Task: estimate the DD-r²SCANH with spin-orbit coupling result for zinc-blende GeSi.
Answer: DD-r2SCANH minimum direct gap minus fundamental gap 1.53 eV